Computed values

compound & symmetry & method & maximum magnitude of the atomic-sphere moment μ(Mn) [μB] \\
\hline
Tl2Mn(SO4)2·6H2O & P21/c & HSE & 4.28 \\